Calculations on Cs2Al2As2O7 (space group P-3m1) with r2SCAN meta-GGA yield a crystallographic density Dx of 4.43 g/cm³, an E_compound − E_competing phases of 79 meV/atom and a cohesive energy (E_coh) of 4.86 eV per atom.

With r2SCAN meta-GGA, we obtain for LiCuGe (space group Pnma) a crystallographic density Dx of 5.30 g/cm³, an E_compound − E_competing phases of 45 meV/atom, a cohesive energy (E_coh) of 3.31 eV per atom and an electronic DOS g(EF) of 0.23 per eV per atom.

Calculations on Rb2InAsCl6 (space group Fm-3m) with r2SCAN+rVV10 yield a crystallographic density Dx of 3.18 g/cm³, an E_compound − E_competing phases of 210 meV/atom and a cohesive energy (E_coh) of 3.00 eV per atom.

Calculations on Ta3Mo2C4 (space group R-3m) with r2SCAN meta-GGA yield a crystallographic density Dx of 12.49 g/cm³, an E_compound − E_competing phases of 17 meV/atom, a cohesive energy (E_coh) of 7.77 eV per atom and an electronic DOS g(EF) of 0.37 per eV per atom.